According to LAK on r2SCAN geometries, an O atom (bonded to 3 In and 1 Ga; 2.85 Å from the defect) at an O vacancy holding one H (charge -1; as H on metal; the missing O was bonded to 2 In and 2 Ga; nearest metals Ga at 2.3 Å, In at 2.3 Å, Ga at 2.5 Å, In at 2.7 Å and Ga at 2.8 Å) in amorphous In-Ga oxide (In:Ga = 1:1) (remark: such values missed their lab check; a learned potential made the glass; it may ionize in a larger cell; metals trap two of the electrons, and in HSE06 such forms are almost never as stable as charge +1) has a ¹⁷O QCC (C_Q) of -3.14 MHz. At the r2SCAN meta-GGA level, an O atom (bonded to 2 In and 2 Zn; 2.86 Å from the defect) at an O vacancy holding two H (charge 0; as two H on metals; the missing O was bonded to 1 In and 3 Zn; nearest metals Zn at 1.9 Å, Zn at 2.0 Å, In at 2.1 Å, Zn at 2.7 Å and Zn at 2.9 Å) in a-InZnO (In:Zn = 1:2) (remark: such values missed their lab check; a learned potential made the glass) shows a ¹⁷O QCC (C_Q) of 2.07 MHz and a η (EFG) of 0.29. According to LAK on r2SCAN geometries, an O atom (bonded to 1 In and 3 Zn; 2.54 Å from the defect) at an O vacancy holding one H (charge -1; as H on metal; the missing O was bonded to 1 In and 3 Zn; nearest metals Zn at 1.7 Å, Zn at 1.9 Å, In at 2.1 Å, Zn at 2.6 Å and Zn at 2.9 Å) in amorphous In-Zn oxide (In:Zn = 1:5) (remark: such values missed their lab check; a learned potential made the glass; it may ionize in a larger cell; metals trap two of the electrons, and in HSE06 such forms are almost never as stable as charge +1) has a ¹⁷O QCC (C_Q) of 2.20 MHz. At the HSE06 on r2SCAN geometries level, an O atom (bonded to 1 In and 2 Ga; 2.82 Å from the defect) at an O vacancy (charge 0; the missing O was bonded to 1 In and 2 Ga; nearest metals In at 1.4 Å, Ga at 1.5 Å, Ga at 2.5 Å, In at 3.4 Å and Ga at 3.6 Å) in amorphous In-Ga oxide (In:Ga = 1:5) (remark: such values missed their lab check; a learned potential made the glass) shows a ¹⁷O QCC (C_Q) of 5.05 MHz. According to LAK on r2SCAN geometries, an O atom (bonded to 3 Ga; 3.25 Å from the defect) at interstitial H (charge -1; as a hydroxyl; nearest metals Ga at 2.4 Å, Ga at 2.5 Å, Ga at 2.6 Å, Ga at 3.0 Å and In at 3.1 Å) in amorphous InGaZnO_x (In/Ga/Zn molar ratio 1/4/1) (remark: such values missed their lab check; a learned potential made the glass; metals trap two of the electrons, and in HSE06 such forms are almost never as stable as charge +1) has a ¹⁷O QCC (C_Q) of 6.29 MHz. At the r2SCAN meta-GGA level, an O atom (bonded to 1 In and 2 Ga; 1.86 Å from the defect) at an O vacancy holding two H (charge +2; as one H on metal and a hydroxyl; the missing O was bonded to 2 Ga; nearest metals Ga at 1.8 Å, Ga at 2.0 Å, Ga at 2.7 Å, In at 3.3 Å and In at 3.5 Å) in a-InGaO (In:Ga = 1:2) (remark: such values missed their lab check; a learned potential made the glass) shows a ¹⁷O QCC (C_Q) of 4.17 MHz and a η (EFG) of 0.54. At the LAK on r2SCAN geometries level, an O atom (bonded to 2 In and 1 Ga at 1.84 to 2.25 Å) in amorphous InGaZnO_x (In/Ga/Zn molar ratio 2/3/1) (defect-free, quenched sample 6) (remark: such values missed their lab check; a learned potential made the glass) shows a ¹⁷O QCC (C_Q) of 4.15 MHz. At the LAK on r2SCAN geometries level, an O atom (bonded to 2 In and 1 Ga at 1.85 to 2.20 Å) in amorphous InGaZnO_x (In/Ga/Zn molar ratio 3/2/1) (defect-free, quenched sample 7) (remark: such values missed their lab check; a learned potential made the glass) shows a ¹⁷O QCC (C_Q) of -3.57 MHz. According to LAK on r2SCAN geometries, an O atom (neighbours Zn at 1.90 Å (which has 4 O), Zn at 1.91 Å (3 O), Zn at 1.94 Å (4 O), Zn at 2.07 Å (4 O); 3.23 Å from the defect) at an O vacancy holding two H (charge 0; as two H on metals; the missing O was bonded to 1 Ga and 3 Zn; nearest metals Ga at 1.8 Å, Zn at 2.0 Å, Zn at 2.7 Å, Zn at 2.8 Å and Zn at 3.1 Å) in amorphous Ga-Zn oxide (Ga:Zn = 1:5) (remark: such values missed their lab check; a learned potential made the glass) has a ¹⁷O QCC (C_Q) of -1.22 MHz and a η (EFG) of 0.56. At the r2SCAN with semicore states level, an O atom (bonded to 2 Ga and 2 Zn at 1.89 to 2.49 Å) in a-GaZnO (Ga:Zn = 2:1) (defect-free, quenched sample 7) (remark: such values missed their lab check; a learned potential made the glass) shows a ¹⁷O QCC (C_Q) of 3.66 MHz. According to r2SCAN meta-GGA, an O atom (bonded to 2 Ga and 1 Zn; 3.18 Å from the defect) at interstitial H (charge +1; as a hydroxyl; nearest metals Ga at 2.4 Å, Zn at 2.5 Å, Ga at 2.6 Å, Zn at 3.1 Å and Zn at 3.1 Å) in a-GaZnO (Ga:Zn = 1:1) (remark: such values missed their lab check; a learned potential made the glass; includes a lasting rearrangement of the glass) has a ¹⁷O QCC (C_Q) of 5.57 MHz and a η (EFG) of 0.50. At the r2SCAN with semicore states level, an O atom (bonded to 3 In and 1 Zn at 1.98 to 2.34 Å) in a-InZnO (In:Zn = 2:1) (defect-free, quenched sample 3) (remark: such values missed their lab check; a learned potential made the glass) shows a ¹⁷O QCC (C_Q) of -1.90 MHz. At the r2SCAN with semicore states level, an O atom (bonded to 3 In at 2.07 to 2.14 Å) in a-InZnO (In:Zn = 5:1) (defect-free, quenched sample 7) (remark: such values missed their lab check; a learned potential made the glass) shows a ¹⁷O QCC (C_Q) of 3.76 MHz. According to HSE06 on r2SCAN geometries, an O atom (bonded to 1 In, 1 Ga and 1 Zn; 2.73 Å from the defect) at interstitial H (charge -1; as a hydroxyl; nearest metals Ga at 2.3 Å, Zn at 2.4 Å, In at 2.7 Å, Zn at 2.8 Å and In at 2.9 Å) in amorphous In-Ga-Zn oxide (In:Ga:Zn = 5:1:3) (remark: such values missed their lab check; a learned potential made the glass; it may ionize in a larger cell; metals trap two of the electrons, and in HSE06 such forms are almost never as stable as charge +1; includes a lasting rearrangement of the glass) has a ¹⁷O QCC (C_Q) of 5.67 MHz. At the r2SCAN with semicore states level, an O atom (bonded to 3 In and 1 Zn at 2.07 to 2.30 Å) in a-InZnO (In:Zn = 1:1) (defect-free, quenched sample 5) (remark: such values missed their lab check; a learned potential made the glass) shows a ¹⁷O QCC (C_Q) of 3.51 MHz. At the LAK on r2SCAN geometries level, an O atom (bonded to 1 Ga and 2 Zn; 3.22 Å from the defect) at an O vacancy holding one H (charge +1; as H on metal; the missing O was bonded to 1 Ga and 3 Zn; nearest metals Zn at 1.8 Å, Zn at 1.8 Å, Zn at 2.7 Å, Zn at 2.9 Å and Ga at 2.9 Å) in amorphous In-Ga-Zn oxide (In:Ga:Zn = 1:3:6) (remark: such values missed their lab check; a learned potential made the glass; includes a lasting rearrangement of the glass) shows a ¹⁷O QCC (C_Q) of 4.03 MHz. At the LAK on r2SCAN geometries level, an O atom (bonded to 1 In and 3 Zn at 1.95 to 2.48 Å) in amorphous In-Ga-Zn oxide (In:Ga:Zn = 1:1:4) (defect-free, quenched sample 6) (remark: such values missed their lab check; a learned potential made the glass) shows a ¹⁷O QCC (C_Q) of -1.80 MHz. At the HSE06 on r2SCAN geometries level, an O atom (bonded to 1 Ga and 2 Zn; 3.15 Å from the defect) at an O vacancy (charge +2; the missing O was bonded to 1 Ga and 2 Zn; nearest metals Zn at 2.4 Å, Ga at 2.4 Å, Zn at 3.0 Å, Zn at 3.2 Å and Zn at 3.5 Å) in a-GaZnO (Ga:Zn = 1:2) (remark: such values missed their lab check; a learned potential made the glass) shows a ¹⁷O QCC (C_Q) of 5.07 MHz. According to r2SCAN with semicore states, an O atom (bonded to 3 In at 2.03 to 2.15 Å) (the higher in coupling of 2 such) in In₂O₃ with an amorphous structure (defect-free, quenched sample 7) (remark: such values missed their lab check; a learned potential made the glass) has a ¹⁷O QCC (C_Q) of 4.35 MHz. According to r2SCAN meta-GGA, an O atom (neighbours In at 2.03 Å (which has 5 O), In at 2.11 Å (5 O), In at 2.19 Å (4 O); 2.59 Å from the defect) at an O vacancy (charge +2; the missing O was bonded to 3 In; nearest metals In at 2.3 Å, In at 2.5 Å, In at 2.8 Å, In at 3.0 Å and In at 3.1 Å) in amorphous InGaZnO_x (In/Ga/Zn molar ratio 4/1/1) (remark: such values missed their lab check; a learned potential made the glass) has a ¹⁷O QCC (C_Q) of 4.82 MHz and a η (EFG) of 0.47. At the r2SCAN with semicore states level, an O atom (bonded to 3 In at 2.08 to 2.15 Å) in amorphous InGaZnO_x (In/Ga/Zn molar ratio 1/2/1) (defect-free, quenched sample 6) (remark: such values missed their lab check; a learned potential made the glass) shows a ¹⁷O QCC (C_Q) of 4.50 MHz. At the LAK on r2SCAN geometries level, an O atom (bonded to 2 Ga and 1 Zn; 2.83 Å from the defect) at interstitial H (charge +1; as a hydroxyl; nearest metals Zn at 2.4 Å, Zn at 2.6 Å, Ga at 2.6 Å, In at 2.8 Å and Ga at 2.8 Å) in amorphous InGaZnO_x (In/Ga/Zn molar ratio 1/1/2) (remark: such values missed their lab check; a learned potential made the glass) shows a ¹⁷O QCC (C_Q) of 5.11 MHz. According to HSE06 on r2SCAN geometries, an O atom (bonded to 1 In, 1 Ga and 1 Zn; 3.21 Å from the defect) at an O vacancy holding one H (charge -1; as H on metal; the missing O was bonded to 1 Ga and 3 Zn; nearest metals Ga at 1.8 Å, Zn at 1.9 Å, Zn at 2.5 Å, Zn at 2.9 Å and Zn at 3.3 Å) in amorphous InGaZnO_x (In/Ga/Zn molar ratio 2/1/3) (remark: such values missed their lab check; a learned potential made the glass; it may ionize in a larger cell; metals trap two of the electrons, and in HSE06 such forms are almost never as stable as charge +1) has a ¹⁷O QCC (C_Q) of 5.41 MHz. At the r2SCAN meta-GGA level, an O atom (bonded to 4 In; 3.64 Å from the defect) at interstitial H (charge -1; as a hydroxyl; nearest metals In at 2.4 Å, In at 2.7 Å, In at 2.8 Å, Ga at 2.9 Å and In at 3.4 Å) in amorphous InGaZnO_x (In/Ga/Zn molar ratio 10/1/1) (remark: such values missed their lab check; a learned potential made the glass; the structure isn't a minimum in HSE06; it may ionize in a larger cell; metals trap two of the electrons, and in HSE06 such forms are almost never as stable as charge +1; includes a lasting rearrangement of the glass) shows a ¹⁷O QCC (C_Q) of -3.55 MHz and a η (EFG) of 0.76. According to LAK on r2SCAN geometries, an O atom (bonded to 2 In and 2 Ga; 3.00 Å from the defect) at an O vacancy holding one H (charge -1; as H on metal; the missing O was bonded to 2 In and 1 Ga; nearest metals Ga at 1.9 Å, In at 2.1 Å, In at 2.3 Å, In at 3.2 Å and Ga at 3.3 Å) in a-InGaO (In:Ga = 2:1) (remark: such values missed their lab check; a learned potential made the glass; metals trap two of the electrons, and in HSE06 such forms are almost never as stable as charge +1; the sign means little, as η is near 1) has a ¹⁷O QCC (C_Q) of -4.36 MHz. According to HSE06 on r2SCAN geometries, an O atom (bonded to 3 Ga; 3.28 Å from the defect) at an O vacancy (charge +2; the missing O was bonded to 3 Ga; nearest metals Ga at 1.8 Å, Ga at 2.5 Å, Ga at 2.5 Å, Ga at 2.5 Å and Ga at 3.1 Å) in Ga₂O₃ with an amorphous structure (remark: such values missed their lab check; a learned potential made the glass; includes a lasting rearrangement of the glass) has a ¹⁷O QCC (C_Q) of 5.61 MHz. At the r2SCAN meta-GGA level, an O atom (bonded to 2 Ga and 1 Zn; 3.25 Å from the defect) at interstitial H (charge +1; as a hydroxyl; nearest metals Ga at 2.5 Å, Ga at 2.6 Å, Ga at 3.1 Å, Ga at 3.4 Å and Ga at 3.5 Å) in a-GaZnO (Ga:Zn = 5:1) (remark: such values missed their lab check; a learned potential made the glass; the sign means little, as η is near 1) shows a ¹⁷O QCC (C_Q) of 5.13 MHz and a η (EFG) of 0.95. According to LAK on r2SCAN geometries, an O atom (bonded to 1 In and 3 Zn; 3.39 Å from the defect) at interstitial H (charge +1; as a hydroxyl; nearest metals Zn at 2.3 Å, Zn at 2.4 Å, In at 2.7 Å, Zn at 2.9 Å and Zn at 3.2 Å) in a-InZnO (In:Zn = 1:3) (remark: such values missed their lab check; a learned potential made the glass; includes a lasting rearrangement of the glass) has a ¹⁷O QCC (C_Q) of 2.31 MHz. At the r2SCAN meta-GGA level, an O atom (bonded to 3 In; 3.06 Å from the defect) at interstitial H (charge +1; as a hydroxyl; nearest metals Ga at 2.3 Å, In at 2.7 Å, In at 2.7 Å, In at 2.9 Å and In at 2.9 Å) in amorphous InGaZnO_x (In/Ga/Zn molar ratio 3/1/2) (remark: such values missed their lab check; a learned potential made the glass; includes a lasting rearrangement of the glass) shows a ¹⁷O QCC (C_Q) of 3.04 MHz and a η (EFG) of 0.76. At the HSE06 on r2SCAN geometries level, an O atom (bonded to 1 Ga and 2 Zn; to 1 In, 1 Ga and 2 Zn without the defect; 1.64 Å from the defect) at interstitial H (charge +1; as a hydroxyl; nearest metals Ga at 2.5 Å, Ga at 2.5 Å, Zn at 2.6 Å, In at 2.7 Å and In at 2.7 Å) in amorphous InGaZnO_x (In/Ga/Zn molar ratio 2/1/2) (remark: such values missed their lab check; a learned potential made the glass; includes a lasting rearrangement of the glass) shows a ¹⁷O QCC (C_Q) of -4.42 MHz. At the LAK on r2SCAN geometries level, an O atom (bonded to 1 In and 2 Ga; to 2 In and 2 Ga without the defect; 2.29 Å from the defect) at interstitial H (charge -1; as a hydroxyl; nearest metals In at 2.4 Å, Ga at 2.5 Å, In at 2.8 Å, In at 2.8 Å and In at 3.2 Å) in amorphous In-Ga-Zn oxide (In:Ga:Zn = 2:1:1) (remark: such values missed their lab check; a learned potential made the glass; it may ionize in a larger cell; metals trap two of the electrons, and in HSE06 such forms are almost never as stable as charge +1; includes a lasting rearrangement of the glass; the sign means little, as η is near 1) shows a ¹⁷O QCC (C_Q) of -3.31 MHz. According to LAK on r2SCAN geometries, an O atom (bonded to 1 In, 1 Ga and 2 Zn at 1.86 to 2.18 Å) in amorphous InGaZnO₄ generated with a cooling rate of 3 K/ps (defect-free, quenched sample 6) (remark: such values missed their lab check; a learned potential made the glass; the sign means little, as η is near 1) has a ¹⁷O QCC (C_Q) of -3.29 MHz.